Q: What does HSE06 ΔSCF on r²SCAN geometries give for a carbon interstitial defect in quartz (SiO2) (P3221, No. 154) (charge -2, atom: C with 1 O at 1.45 Å and 2 Si at 1.75 Å, part of the defect) (remark: such values missed their lab check)?
A: The C 1s binding energy minus that of carbon substituting for silicon in charge state 0 is -11.72 eV.

Task: estimate the PBEsol ΔSCF on r²SCAN+rVV10 geometries result for a C atom (bonded to 3 H and Hf; one of 2 alike) of intact adsorbed HfCp2Me2 on adsorbate-free Ru (0001) facet (coverage 0.99 per nm²) (remark: not checked against measurements; at best metastable, as a reacted form is lower; the hole is probably overscreened in this small cell; a charge-transfer final state, so the main line may lie higher).
Answer: core-level C 1s binding-energy shift (relative to C bonded to 3 H and Hf in gaseous HfCp2Me2, after adding the adsorbate-free surface's work function) 0.24 eV

Q: What does RPBE ΔSCF on r²SCAN+rVV10 geometries give for a C atom (bonded to H, 2 C and Ru; one of 4 alike) of intact adsorbed tricarbonyl(1,3-cyclohexadiene)ruthenium on adsorbate-free Mo (110) facet (coverage 0.89 per nm²) (remark: not checked against measurements; a charge-transfer final state, so the main line may lie higher)?
A: The core-level C 1s binding-energy shift (relative to C bonded to H, 2 C and Ru in gaseous Ru(chd)(CO)3, 1.43, 1.51 and 2.22 Å from its heavy neighbours, after adding the adsorbate-free surface's work function) is -1.55 eV.

Q: What does r²SCAN ΔSCF on r²SCAN+rVV10 geometries give for a C atom (bonded to 3 H and S) of intact adsorbed MeSO3H on hydroxylated (-111) surface of monoclinic HfO2 with 2.3 terminal and 2.3 bridging OH groups per nm² (coverage 0.76 per nm²) (remark: not checked against measurements; at best metastable, as a reacted form is lower)?
A: The C 1s BE shift relative to C coordinated to 3 H and one S in methanesulfonic acid (MSA) vapor is 0.10 eV, the initial-state part of the C 1s shift (relative to C bonded to 3 H and S in gaseous MeSO3H) is 1.09 eV and the final-state (screening) part of the C 1s shift (relative to C bonded to 3 H and S in gaseous MeSO3H) is -0.99 eV.